Simulation summary

compound; symmetry; case; theory; result
Cu3Pt2Ti5; P3m1; -; EAM (force field); volume per atom 15 Å^3/atom
Zn6SSe2Te3; Pm; +1.5% biaxial strain in the (001) plane; DFT-PBEsol; conduction-band effective mass 0.09 m_e